Calculated properties

At the LDA level, neutral antisite vanadium on the niobium sublattice in NbTaVC<sub>3</sub> [P3m1, trigonal] (24-atom cell) shows a mean outward NN displacement Δr around the defect of -0.050 Å and a maximum displacement of a host atom from its unrelaxed position of 0.110 Å.
At the PBEsol level, V<sub>O</sub> (q = 0) (site 2 of 4) in Zn<sub>3</sub>CdO<sub>4</sub> [P3m1, trigonal] (32-atom cell) shows a mean outward NN displacement Δr around the defect of -0.141 Å and a maximum displacement of a host atom from its unrelaxed position of 0.310 Å.
According to PBEsol, a neutral Si-on-C antisite (site 3 of 3) in Si2CGe [Cm] (24-atom cell) has a mean outward NN displacement Δr around the defect of 0.269 Å and a maximum displacement of a host atom from its unrelaxed position of 0.307 Å.
According to PBE, V<sub>Si</sub> (q = 0) (site 2 of 7) in Ge<sub>3</sub>Si<sub>7</sub> [P1, triclinic] (30-atom cell) has a mean outward NN displacement Δr around the defect of -0.317 Å and a maximum displacement of a host atom from its unrelaxed position of 0.666 Å.
According to r2SCAN, In<sub>Sb</sub> (q = 0) (next to 3 Ga and 1 In) in Ga<sub>2</sub>In<sub>3</sub>As<sub>3</sub>Sb<sub>2</sub> [Cm, monoclinic] (30-atom cell) has a mean outward NN displacement Δr around the defect of -0.030 Å and a maximum displacement of a host atom from its unrelaxed position of 0.051 Å.
According to PBE, a neutral Ge-on-Si antisite (site 4 of 7) in Ge5Si7 [P3m1] (48-atom cell) has a mean outward NN displacement Δr around the defect of 0.038 Å and a maximum displacement of a host atom from its unrelaxed position of 0.047 Å.
At the PBEsol level, a neutral N-on-C antisite in Hf2CN [R-3m] (52-atom cell) shows a mean outward NN displacement Δr around the defect of 0.015 Å and a maximum displacement of a host atom from its unrelaxed position of 0.016 Å.
At the PBEsol level, V<sub>Sr</sub> (q = 0) in strontium lanthanum gallate (SrLaGaO<sub>4</sub>) [Imm2, orthorhombic] (under -1.5% of biaxial strain in the (100) plane, 35-atom cell) shows a mean outward NN displacement Δr around the defect of 0.125 Å and a maximum displacement of a host atom from its unrelaxed position of 0.195 Å.
According to PBEsol, a neutral Zn-on-Cu antisite (site 2 of 2) in Cu2ZnSiSe4 [I-4] (32-atom cell) has a mean outward NN displacement Δr around the defect of 0.059 Å and a maximum displacement of a host atom from its unrelaxed position of 0.068 Å.
At the LDA level, a neutral W-on-Ta antisite in Ta2W2CN3 [Cmm2] (32-atom cell) shows a mean outward NN displacement Δr around the defect of -0.015 Å and a maximum displacement of a host atom from its unrelaxed position of 0.022 Å.
At the r2SCAN level, a neutral Br vacancy in rock-salt AgBr [Fm-3m] (32-atom cell) shows a mean outward NN displacement Δr around the defect of -0.830 Å and a maximum displacement of a host atom from its unrelaxed position of 0.830 Å.
At the PBEsol level, Se<sub>Te</sub> (q = 0) (site 1 of 3) in Cd<sub>2</sub>SeTe [P1, triclinic] (24-atom cell) shows a mean outward NN displacement Δr around the defect of -0.124 Å and a maximum displacement of a host atom from its unrelaxed position of 0.151 Å.